Computed values

Crystal; System; Functional; Remark; net W GPC at 100 °C [atoms/nm²]; net W GPC at 200 °C [atoms/nm²]; net W GPC at 300 °C [atoms/nm²]
tungsten thermal ALD on W(110), precursor WF6, second reactant CH3CH2I, third reactant H2; doses: 10 Pa for 2 s then 100 Pa for 10 s then 100 Pa for 10 s, with 5 s purges; a mean-field microkinetic model on optB88-vdW//rev-vdW-DF2 (worse than guessing on published processes); "this model missed its lab check; no growth of W, with solid WC favoured; that may be false, as this functional puts deposition too far uphill"; 0.00; 0.00; 0.00